Calculated properties

At the HSE06 hybrid DFT level, the niobium titanium carbide NbTi$_{2}$C$_{3}$ (P-3m1, no. 164) shows an average DOS within approximately ±0.4 eV of the Fermi level of 0.210 states/eV per atom.